Computed values

r²SCAN+U+rVV10 predicts that triclinic C2H10F4MoN2O2 in P-1 has a 2p orbital population per C atom (occupied states) of 2.9, a mean energy of the filled carbon 2p states measured from the valence band edge of -3.99 eV, a 2p orbital population per O atom (occupied states) of 4.6, a mean energy of the filled oxygen 2p states measured from the valence band edge of -1.39 eV, a 2p orbital population per F atom (occupied states) of 5.6 and a mean energy of the filled fluorine 2p states measured from the valence band edge of -2.35 eV. r²SCAN+rVV10 predicts that InTeBr in P21/c has a B/G of 2.00, a longitudinal sound velocity of 2.39 km s⁻¹, a transverse sound velocity of 1.31 km s⁻¹, an average sound velocity of 1.46 km s⁻¹, a Debye temperature T_D of 133 K and a minimum phonon thermal conductivity of 0.26 W/(m·K). r²SCAN gives tetragonal GaRhY2 in P4/mmm a minimum Y–Rh interatomic distance of 2.98 angstrom and a minimum Y–Ga interatomic distance of 3.08 angstrom. r²SCAN+U+rVV10 predicts that monoclinic MnCaCsCl5 in C2/c has an energy separation between the spin-up and spin-down valence band maxima of 0.71 eV and a spin splitting between the conduction band edges of 0.10 eV. r²SCAN predicts that α-Na3PO4 in P-421c has an energy above the convex hull of 0.0 meV/atom, a cohesive energy of the solid of 4.62 eV/atom and a crystal density of 2.79 g cm⁻³. In the lab, Na3PO4 (P-421c) shows a cohesive energy of 3550.7 kJ/mol, or 4.6 eV per atom (enthalpy of atomisation at 298.15 K). r²SCAN predicts that NiPd in R-3m has a mean Bader basin volume V_Bader of Ni of 11.4 Å^3 and a mean Bader basin volume V_Bader of Pd of 14.9 Å^3. r²SCAN gives La2Sc2Si2O in I4/mmm an average interband dielectric loss factor ε″ over the 800–2500 nm band of 17. r²SCAN predicts that orthorhombic Sn2AlMg3 in Cmmm has a reflectance trough wavelength of 740 nm and a R at the reflectance dip of 61 %. r²SCAN gives rhombohedral AmLaO4 in R-3m a La-site V_zz of -0.16 ×10²¹ V/m², an EFG asymmetry parameter η at the La site of 0.00, an absolute value of eQV_zz/h at the lanthanum nucleus of 0.802 MHz and a highest La NQR frequency of 0.172 MHz. r²SCAN gives hexagonal Al2Pt3La in P6/mmm a PDOS(E_F) of lanthanum 5d orbitals per eV per atom of La of 0.41, a PDOS(E_F) of lanthanum 4f orbitals per eV per atom of La of 0.073, a PDOS(E_F) of platinum 5d orbitals per eV per atom of Pt of 0.17 and a PDOS(E_F) of aluminum 3p orbitals per eV per atom of Al of 0.25. r²SCAN predicts that PaPuMoO6 in P-31c has an effective DOS N_v (T = 300 K) of 5.9e+20 per cm³, an energy offset ΔE to the next same-spin valence band of 0.01 eV and an energy offset to the valence-band maximum of the other spin channel of 2.47 eV. r²SCAN predicts that rhombohedral SnNi2Ti2Sb in R3m has a Sn-site V_zz of 0.62 ×10²¹ V/m², an EFG asymmetry parameter η at the Sn site of 0.00, a Sb-site V_zz of -0.76 ×10²¹ V/m², an EFG asymmetry parameter η at the Sb site of 0.00, an absolute value of eQV_zz/h at the antimony nucleus of 9.98 MHz and a highest Sb NQR frequency of 2.99 MHz. r²SCAN+rVV10 predicts that Tl5Br2F3 in C2/m has a computed energy band gap of 2.63 eV. r²SCAN shifted to the HSE06 gap predicts that triclinic RbLiTeO3·2H2O in P1 has an energy at which direct absorption first reaches 1 per micrometre of 5.63 eV, a computed onset energy in excess of the band gap E_g of 0.41 eV, an energy at which direct absorption first reaches 10 per micrometre of 5.67 eV, a coefficient of direct absorption for 589 nm light of 0.00 per μm and a theoretical maximum power conversion efficiency of a 0.5 μm thick solar cell from direct absorption of 0.0 %. r²SCAN+rVV10 gives rhombohedral SnCa2Br6 in R-3m an energy above the convex hull of 19 meV/atom, a cohesive energy of the solid of 3.66 eV/atom, a crystal density of 3.83 g cm⁻³ and a ΔH_f (incl. SOC) of -1.784 eV/atom. r²SCAN+rVV10 gives NaCePo2 in R-3m a minimum Ce–Po interatomic distance of 3.28 angstrom and a minimum Na–Po interatomic distance of 3.31 angstrom. r²SCAN predicts that rhombohedral RuAgF6 in R-3 has a formation energy per atom of -1.85 eV/atom. r²SCAN gives the 99Ru Mössbauer spectrum of NbV4Ru5 in P4/mmm a mean IS (vs. metallic Ru) of 0.09 mm/s. r²SCAN predicts that Ni6Ga2B in Fm-3m has a lightness (L*) of 81, a colour parameter a* of 0.00, a b* coordinate in CIELAB colour space of 16 and a C* value in CIELAB color space of 16. r²SCAN predicts that Na2Ca3B5O8(SO4)2(OH)2Cl in C2/c has a 3p orbital population per Cl atom (occupied states) of 5.7, a mean energy of the filled chlorine 3p states measured from the valence band edge of -0.89 eV, a 2p orbital population per O atom (occupied states) of 5.0 and a mean energy of the filled oxygen 2p states measured from the valence band edge of -2.96 eV. r²SCAN+rVV10 gives monoclinic Os2O3F7 in P21/c a total magnetic moment per atom of 0.12 μ_B/atom. r²SCAN predicts that monoclinic HgPbK2O4 in P2/m has a formation energy per atom of -1.13 eV/atom. r²SCAN shifted to the HSE06 gap gives monoclinic AmNa5O6 in C2/m a n_∞ of 1.87, an optical permittivity ε_opt of 3.51, a n at 589 nm of 1.92, a birefringence Δn at long wavelengths of 0.009, an optical birefringence at 589 nm of 0.010 and an Abbe number of 24. r²SCAN+rVV10 shifted to the HSE06 gap gives triclinic In2LiNaCl4 in P1 a computed onset energy in excess of the band gap E_g of 0.01 eV, an energy at which direct absorption first reaches 10 per micrometre of 2.88 eV and a theoretical maximum power conversion efficiency of a 0.5 μm thick solar cell from direct absorption of 25.0 %. r²SCAN+rVV10 shifted to the HSE06 gap gives monoclinic KRb2BP2 in C2/c a n_∞ of 2.14, an optical permittivity ε_opt of 4.57, a n at 589 nm of 2.37, a birefringence Δn at long wavelengths of 0.592, an optical birefringence at 589 nm of 0.933 and an energy at which direct absorption first reaches 1 per micrometre of 2.69 eV. r²SCAN predicts that Ca2IrAg in P4/mmm has a bare plasma frequency ω_pl of 4.55 eV, an rms band velocity at the Fermi level of 8.10 ×10⁵ m/s, a resistivity–mean free path product (ρλ) of 20.1 ×10⁻¹⁶ Ω m², a lowest Drude plasma frequency of 4.51 eV, a Drude plasma energy (maximum over directions) of 4.56 eV and a figure of merit ρλ along the optimal transport axis of 20.0 ×10⁻¹⁶ Ω m². r²SCAN predicts that BaRh2Ge4S6 in Pbca has a mean Bader basin volume V_Bader of Ba of 25.9 Å^3, a mean Bader basin volume V_Bader of Rh of 16.8 Å^3, a mean Bader basin volume V_Bader of Ge of 14.7 Å^3 and a mean Bader basin volume V_Bader of S of 23.7 Å^3. r²SCAN+rVV10 predicts that triclinic C11H18Cl2N4OZn in P-1 has an absolute value of eQV_zz/h at the oxygen nucleus of 8.49 MHz and a highest O NQR frequency of 2.31 MHz. r²SCAN predicts that orthorhombic Mo3YB7 in Pnma has a 400–700 nm absorption cross section per volume of a sphere in water in the small-particle limit of 12 μm²/μm³ and a 700–1350 nm absorption cross section per volume of a sphere in water in the small-particle limit of 4.3 μm²/μm³. r²SCAN predicts that the 121Sb Mössbauer spectrum of Ti10CoSnSb4 in I422 has a Sb isomer shift relative to InSb of 2.25 mm/s, a Sb quadrupole coupling constant of -5.68 mm/s, a Sb-site V_zz of 12.9 ×10²¹ V/m² and an EFG asymmetry parameter η at the Sb site of 0.70. r²SCAN+U+rVV10 predicts that trigonal Mn2LiRb3Cl9 in P-3m1 has a formation energy per atom of -1.90 eV/atom. r²SCAN+U predicts that triclinic Mn3Li2O7 in P-1 has a mean atomic volume of 9.9 Å^3/atom.